{"formula": "the aqueous cleavage of the Ti-O bond of Ti(OSiH3)2(OH)-OSiH3 (a cluster model of a silicate of Ti) by HF2⁻", "case": "3 further explicit waters, etchant at 1 mol/L, a path on which the metal first binds the new group", "xc": "LC-ωPBE-D3(BJ)/SMD//B3LYP-D4", "remark": "this method missed its lab check; rough, as its top isn't a saddle; the metal has fewer neighbors than in many solids, so may react far more easily than its film; the metal may hold too few waters; ωB97M-V's barriers on metals are below measured ones; forms with a further bridge, which can be much lower, were left out", "Gibbs free energy barrier at 25 °C (largest rise from the reactants or any preceding minimum) [kJ/mol]": 38.9, "log10 k (Eyring, per bond, k in s⁻¹, 25 °C, 1 M etchant)": 6.0}